DFT results

r²SCAN+rVV10 gives the reaction [C2H4S2]H* + Hf(NMe2)4 → [C2H4S2]Hf(NMe2)3* + HNMe2 (Hf(NMe2)4 = tetrakis(dimethylamido)hafnium) at a full inhibitor layer of 1,2-ethanedithiol (bound by ethanedithiol + OH* → C2H5S2* + H2O; 3.3 per nm²), less one molecule per cell, on amorphous HfO2 with 6.7 OH per nm² (1.19 nm² cell) (remark: not checked against measurements; one patch of a glass that a learned potential made) a transition-state energy (relative to the separated reactants) of -0.76 eV, a reaction energy (from the separated reactants to the adsorbed products) of -1.47 eV and a reaction energy (from the separated reactants to the separated products) of -0.79 eV.
rev-vdW-DF2//r²SCAN+rVV10 predicts that the reaction O-H* + RuCpEt(CO)2 → O-RuEt(CO)2* + CpH (RuCpEt(CO)2 = dicarbonyl(cyclopentadienyl)(ethyl)ruthenium) at a full inhibitor layer of bis(dimethylamino)dimethylsilane (bound by SiMe2(NMe2)2 + H* → SiC4H12N* + C2H7N; 2.1 per nm²), less one molecule per cell, on amorphous SiO₂ film surface with an areal OH density of 4.1/nm² (1.45 nm² cell) (remark: not checked against measurements; one patch of a glass that a learned potential made; the reference layer relaxed to a lower form; the slab has a lower form) has a transition-state energy (relative to the separated reactants) of 1.46 eV, an activation barrier (from the adsorbed state) of 2.18 eV, a shift of the transition-state energy by the inhibitor (inhibited less uninhibited surface, each at its best site) of 1.03 eV, a reaction energy (from the separated reactants to the adsorbed products) of 0.96 eV and a reaction energy (from the separated reactants to the separated products) of 0.78 eV.
rev-vdW-DF2//r²SCAN+rVV10 gives the reaction Ru(tmm)(CO)3 → Ru(tmm)(CO)2* + CO* (Ru(tmm)(CO)3 = tricarbonyl(trimethylenemethane)ruthenium) at a full inhibitor layer of octylphosphonic acid (bound by OctPO3H2 → PC8H18O3* + ½ H2; 5.0 per nm²), less one molecule per cell, on bare TiN(100) (1.78 nm² cell) (remark: not checked against measurements; from a constrained structure, not a true saddle) a transition-state energy (relative to the separated reactants) of 3.28 eV and a shift of the transition-state energy by the inhibitor (inhibited less uninhibited surface, each at its best site) of 3.58 eV.
r²SCAN+rVV10 predicts that the reaction [C4H9S]* + Si(OH)(OtBu)3 → OH* + [C4H9S]Si(OtBu)3 (Si(OH)(OtBu)3 = tris(tert-butoxy)(hydroxy)silane) at a full inhibitor layer of butanethiol (bound by BuSH → C4H9S* + ½ H2; 5.9 per nm²) on clean Mo(110) surface (1.54 nm² cell) (remark: not checked against measurements; a surface atom is drawn up, over an unknown barrier; an inhibitor lifts off the surface, over an unknown barrier; from a constrained structure, not a true saddle) has a transition-state energy (relative to the separated reactants) of 8.52 eV and an activation barrier (from the adsorbed state) of 9.17 eV.
RPBE//r²SCAN+rVV10 predicts that the reaction Ru(dmbd)(CO)3 → Ru(dmbd)(CO)2* + CO* (Ru(dmbd)(CO)3 = tricarbonyl(2,3-dimethylbutadiene)ruthenium) on NiSi(010) (bare, space group Pnma, shortest axis b) (1.13 nm² cell) (remark: r2SCAN+rVV10 missed its lab check on barriers; the slab has a lower form) has a transition-state energy (relative to the separated reactants) of 0.58 eV.
optB88-vdW//r²SCAN+rVV10 gives the reaction HfCp(NMe2)3 → C11H22HfN3* + H* (by C-H scission; HfCp(NMe2)3 = (cyclopentadienyl)tris(dimethylamido)hafnium) at a full inhibitor layer of octylphosphonic acid (bound by OctPO3H2 → PC8H18O3* + ½ H2; 5.4 per nm²), less one molecule per cell, on clean Cu(111) surface (1.48 nm² cell) (remark: not checked against measurements; a surface atom is drawn up, over an unknown barrier; from a constrained structure, not a true saddle; its electronic state is in doubt; the reference layer relaxed to a lower form) a transition-state energy (relative to the separated reactants) of 3.82 eV, an activation barrier (from the adsorbed state) of 4.64 eV and a shift of the transition-state energy by the inhibitor (inhibited less uninhibited surface, each at its best site) of 4.35 eV.
RPBE//r²SCAN+rVV10 gives the reaction MoOCl4 → MoOCl3* + Cl* on W(110), with half a layer of O in threefold hollows (2×1) (1.13 nm² cell) (remark: r2SCAN+rVV10 missed its lab check on barriers; a structure isn't fully relaxed) a transition-state energy (relative to the separated reactants) of -0.16 eV.
HSE06-D3(BJ)//r²SCAN+rVV10 gives the reaction Ru(PhEt)* + H2 → Ru(PhEt)(H2) (which leaves the surface, with the co-reactant's H-H bond parted) on amorphous Si3N4 with 4.3 NH2 and 4.3 NH per nm², carrying the product of Ru(PhEt)(Et-chd) → Ru(PhEt)* + Et-chd (1.16 nm² cell) (remark: not checked against measurements; a higher saddle may lie on the way; a lower path may exist; a spin crossing wasn't calculated; its edge-sharing tetrahedra may be unusually reactive; its electronic state is in doubt; one patch of a glass that a learned potential made; the precursor's own reaction is doubtful; the reference surface relaxed to a lower form; the slab has a lower form; the surface rearranged as it relaxed) a transition-state energy (relative to the separated reactants) of 0.38 eV.
optB88-vdW//r²SCAN+rVV10 predicts that the reaction O-H* + MoO2Cl2 → O-MoO2Cl* + HCl at a full inhibitor layer of 3-hexyne (bound by hexyne + H* → C6H11*; 2.8 per nm²), less one molecule per cell, on model of the native oxide film on cobalt, wurtzite CoO(0001) with bridging OH at a surface density of 5.7 nm⁻² (1.40 nm² cell) (remark: not checked against measurements; this method nearly closes the oxide's gap) has a transition-state energy (relative to the separated reactants) of -1.53 eV, an activation barrier (from the adsorbed state) of 0.67 eV and a shift of the transition-state energy by the inhibitor (inhibited less uninhibited surface, each at its best site) of -0.10 eV.
rev-vdW-DF2//r²SCAN+rVV10 gives the reaction MoO2Cl2 → MoO2Cl* + Cl* at a full inhibitor layer of aniline (bound by aniline → C6H6N* + ½ H2; 3.0 per nm²), less one molecule per cell, on bare Rh(111) (0.99 nm² cell) (remark: not checked against measurements; its electronic state is in doubt; r2SCAN+rVV10's magnetism here may be an artefact) a transition-state energy (relative to the separated reactants) of -1.34 eV, an activation barrier (from the adsorbed state) of 0.97 eV and a reaction energy (from the separated reactants to the adsorbed products) of -1.42 eV.
optB88-vdW//r²SCAN+rVV10 gives the reaction MoO2Cl2 → MoO2Cl* + Cl* at a full inhibitor layer of (dimethylamino)trimethylsilane (bound by SiMe3(NMe2) → SiC5H14N* + ½ H2; 1.9 per nm²) on bare cubic TaN(100), distorted (1.54 nm² cell) (remark: not checked against measurements; an unconfirmed saddle; its electronic state is in doubt; the ideal slab's distortion is peculiar to this cell) a transition-state energy (relative to the separated reactants) of -5.28 eV and a shift of the transition-state energy by the inhibitor (inhibited less uninhibited surface, each at its best site) of -0.21 eV.
rev-vdW-DF2//r²SCAN+rVV10 predicts that the reaction O-H* + SiMe2Cl2 → O-SiMe2Cl* + HCl (SiMe2Cl2 = dichlorodimethylsilane) on amorphous Al2O3 with 7.2 OH per nm² (1.11 nm² cell) (remark: r2SCAN+rVV10 missed its lab check on barriers; a lower path may exist; an adduct forms first, over the path's highest saddle; one patch of a glass that a learned potential made; the slab has a lower form) has a transition-state energy (relative to the separated reactants, after an earlier step) of -0.77 eV and a transition-state energy of an earlier step on adsorption (relative to the separated reactants) of -0.15 eV.
rev-vdW-DF2//r²SCAN+rVV10 predicts that the reaction HfCp2Me2 → C12H15Hf* + H* (by C-H scission; HfCp2Me2 = bis(cyclopentadienyl)dimethylhafnium) at a full inhibitor layer of acetic acid (bound by AcOH → C2H3O2* + ½ H2; 7.6 per nm²) on clean Ru(0001) surface (1.57 nm² cell) (remark: not checked against measurements; a surface atom is drawn up, over an unknown barrier; from a constrained structure, not a true saddle; the inhibitors move aside, over an unknown barrier) has a transition-state energy (relative to the separated reactants) of 5.70 eV, an activation barrier (from the adsorbed state) of 6.11 eV and a shift of the transition-state energy by the inhibitor (inhibited less uninhibited surface, each at its best site) of 6.74 eV.
RPBE//r²SCAN+rVV10 gives the reaction Hf(MeCp)2Me(OMe) → Hf(MeCp)2(OMe)* + Me* (Hf(MeCp)2Me(OMe) = methoxo(methyl)bis(methylcyclopentadienyl)hafnium) on clean C54-TiSi₂(001) (1.57 nm² cell) (remark: r2SCAN+rVV10 missed its lab check on barriers; the saddle may be that of another motion; the slab has a lower form) a transition-state energy (relative to the separated reactants) of 1.10 eV.
optB88-vdW//r²SCAN+rVV10 predicts that the reaction [C4H9O3P]H* + MoCl5 → [C4H9O3P]MoCl4* + HCl at a full inhibitor layer of butylphosphonic acid (bound by BuPO3H2 → PC4H10O3* + ½ H2; 4.8 per nm²) on clean Pt(111) surface (1.67 nm² cell) (remark: not checked against measurements; from a constrained structure, not a true saddle; the products lie above the transition state) has a transition-state energy (relative to the separated reactants) of -0.37 eV.
rev-vdW-DF2//r²SCAN+rVV10 gives the reaction Mo(PhEt)* + H2 → MoH(PhEt·H)* on hydroxylated monoclinic ZrO2(-111), with 4.5 bridging OH per nm², carrying the product of Mo(PhEt)2 → Mo(PhEt)* + PhEt (1.33 nm² cell) (remark: not checked against measurements; a lower path may exist; the precursor's own reaction is doubtful) a transition-state energy (relative to the separated reactants) of 0.20 eV.
r²SCAN+rVV10 predicts that the reaction CoCp(CO)2 → Co(C5H5)(CO)* + CO* (CoCp(CO)2 = dicarbonyl(cyclopentadienyl)cobalt) at a full inhibitor layer of aniline (bound by aniline → C6H6N* + ½ H2; 2.0 per nm²) on bare Co(0001) (1.47 nm² cell) (remark: not checked against measurements; the inhibitors move aside, over an unknown barrier; the top may be a constrained point on the way into the layer) has a transition-state energy (relative to the separated reactants) of -0.47 eV and a shift of the transition-state energy by the inhibitor (inhibited less uninhibited surface, each at its best site) of 2.06 eV.